Computed values

crystal & symmetry & system & method & uniaxial stress, positive in tension [GPa] \\
\hline
ScNiGa & P$\bar{6}$2m & +3% uniaxial strain along [1-100], other dimensions held & DFT (PBEsol) & 5.092 \\
C4H6AuF6N2P & Pa-3 & +1% uniaxial strain along [110] & r2SCAN+D3(BJ) & 0.133 \\
Zr3InN & Pm-3m & -2% uniaxial strain along [001] & BEEF-vdW & -0.461 \\
CuInSn$_{6}$ & R$\bar{3}$ & -2.4% uniaxial strain along [1-100] & DFT (r2SCAN) & 1.374 \\
Heusler MnCo$_{2}$Sn & - & +2% uniaxial strain along [110] & DFT (r2SCAN) & 4.689 \\
Ir$_{3}$Co & I4/mmm & +2% uniaxial strain along [001] & DFT (PBEsol) & 8.291 \\
MnRhCoGe & F$\bar{4}$3m & +2% uniaxial strain along [111], other dimensions held & DFT (r2SCAN) & 6.125 \\
GaIn3N2Sb2 & Pm & +2.4% uniaxial strain along [001], other dimensions held & DFT (r2SCAN) & 1.076 \\